First-principles data

Formula	Space group	System	Functional	Formation energy [eV/atom]	observed
LiAl(CN2)2	C2/c	-	r2SCAN+rVV10	-0.68	-
manganic hydroxide	Cc, monoclinic	-	r2SCAN+rVV10	-1.42	Mn(OH)3 (phase not stated): formation enthalpy = -212 kcal/mol (298 K, precipitated)
Cs12Ag6F19	P1, triclinic	-	hybrid DFT (HSE06)	-2.16	-
GdU2O6F	Aem2	-	DFT (r2SCAN)	-3.67	-
UAu2Bi6	R-3m, rhombohedral	-	DFT (r2SCAN)	-0.12	-
Zr2AuAl6	Cmmm, orthorhombic	spin polarisation off	DFT (r2SCAN)	-0.40	-
Sc2Hf5O13	P1	-	DFT (r2SCAN)	-3.79	-
EuNiIr	Cmcm, orthorhombic	-	DFT (r2SCAN)	-0.39	-
UTe2I2	C2/m	-	r2SCAN+rVV10	-0.88	-
BaLaCo2O6	P4/nmm, tetragonal	-	DFT (r2SCAN)	-2.25	-
Pb2HfF8	Pnma, orthorhombic	-	DFT (r2SCAN)	-3.28	-
NaTl2CrF6	Fm-3m, cubic	-	DFT (r2SCAN)	-2.70	-
Eu2HfO5	Imm2, orthorhombic	-	DFT (r2SCAN)	-3.39	-
Cs2Cr3ThO12	R3, rhombohedral	-	DFT (r2SCAN)	-2.34	-
V2OF5	Ima2	-	r2SCAN+U	-3.00	-
MoNiSiP	Pnma, orthorhombic	-	DFT (PBE)	-0.57	-
LuUO4	P4/mmm, tetragonal	-	DFT (PBEsol)	-3.45	-
AgInSnSe4	I-4, tetragonal	-	HSE06+D3	-0.46	-
sodium cyanide	Imm2, orthorhombic	-	DFT (r2SCAN)	-0.29	NaCN (Fm-3m): formation enthalpy = -87.5 kJ/mol (298 K)
cadmium(II) hydroxide	Pna21, orthorhombic	-	r2SCAN+D3	-1.15	Cd(OH)2 (trigonal, P-3m1): formation enthalpy = -563 kJ/mol, or -1.17 eV/atom
LaCuTeSe	P21/c	-	DFT (PBE)	-1.22	-
V2Be3As	P63/mmc	-	DFT (r2SCAN)	-0.31	-
KMgAs	P4/nmm	-	DFT (PBE)	-0.69	-
Cs2CdCrCl6	P42/mnm	-	DFT (PBE)	-1.48	-
CaNiAl2H	Pmn21, orthorhombic	spin polarisation off	DFT (r2SCAN)	-0.43	-
Th2O2NH	P-4m2, tetragonal	-	DFT (r2SCAN)	-2.78	-
KY2CuSe4	Cmcm, orthorhombic	-	hybrid DFT (HSE06)	-1.74	-
BiHg3Se4Br	P63mc, hexagonal	-	r2SCAN+D4	-0.35	-
LaMnAl	Amm2, orthorhombic	-	DFT (r2SCAN)	-0.23	-
BaPb2F6	I4/mmm, tetragonal	-	PBE0	-2.96	-
SrMn2F6	C2/m, monoclinic	-	r2SCAN+U	-3.35	-
Ba2LaInSe5	Cmc21, orthorhombic	-	r2SCAN+rVV10	-1.95	-